Simulation summary

Cu(C2H4) adsorbed on Al/Cu-terminated η2-CuAl(001) (axes b < c < a) by rev-vdW-DF2 → q_Bader(ads) -1.44 e, Δφ on adsorption at 1.23 nm² per adsorbate -0.09 eV, wavenumber of the stiffest harmonic adsorbate mode 3017 1/cm
HCOOH adsorbed on Ir(111) precovered with 2.5 Me-amd per nm², 1.61 nm² cell, Me-amd: N,N'-dimethylacetamidinate by rev-vdW-DF2 → q_Bader(ads) -0.13 e, ΔΦ_ads 0.51 eV, wavenumber of the stiffest harmonic adsorbate mode 3006 1/cm